Computed values

[ωB97X-D3(BJ)] activated complex in the gas-phase protolytic reaction between TaFI₄ and HF that yields TaF₂I₃ and HI, singlet path: H-I distance (forming bond) = 1.80 Å, H-I Mayer bond order (forming bond) = 0.63